DFT results

According to a mean-field microkinetic model on r2SCAN+rVV10//rev-vdW-DF2 (worse than guessing on published processes), the two-step Ru(C6H6)(1,3-CHD) → O2 dosing sequence for thermal atomic layer deposition of Ru on the (10-15) face of Ru (doses: 10 Pa for 2 s then 100 Pa for 10 s, with 5 s purges, chd: 1,3-cyclohexadiene) (remark: this model missed its lab check; every site acts as a step edge in the model; the precursor already loosens a ligand as it lands; the model has no sink for the precursor's carbon, so any that stays limits growth; saturation is unsure, as dense layers rebuild the surface; unlimited, CVD-like growth from an endless supply of gas) has a net Ru loading per cycle at T = 400 °C of 180 atoms/nm².